DFT results

crystal	symmetry	case	theory	remark	min. optical phonon freq. at Γ (imag. as negative) [cm⁻¹]
MgSr2B2O6	C2/m	-	DFT-PBEsol	-	104.8
Fe2PtCo	Cmmm	-	SevenNet-0 (machine-learned potential)	-	-56.15
MoW	Cmme	-	MACE-MPA-0 (machine-learned potential)	-	102.4
TaRuCa2O6	I4/m	-	MACE-MPA-0 (machine-learned potential)	-	-128.4
Zn4HgS5	R3m	-	PET-OMat-S (machine-learned potential)	-	31.11
D022 Al3Mo	-	-	DFT-r2SCAN	-	204.4
AlInPSb	Pmm2	+1.2% uniaxial strain along [001]	DFT-PBEsol	-	63.29
ScInO3	R3c	-	DFT-PBEsol	-	140.8
VNbC	P4/nmm	-	MACE-MPA-0 (machine-learned potential)	-	157.2
beta-InSe	P63/mmc	-	r2SCAN+D4	-	15.89
TiSiC2	P3m1	+1.5% biaxial strain in the (0001) plane, other dimensions held	DFT-PBEsol	-	203.9
Cs2GeI6	Fm-3m	-1.2% uniaxial strain along [110]	SevenNet-0 (machine-learned potential)	-	16.33
Sn2NiCu4Ag	Pm	-	MACE-MPA-0 (machine-learned potential)	-	76.91
SnSi7	P-43m	+0.5% uniaxial strain along [110]	DFT-PBEsol	-	89.61
GaInSeTe	Ima2	-	MACE-MPA-0 (machine-learned potential)	-	-38.81
VSe2	-	sheet	DFT-r2SCAN	doubtful	122.5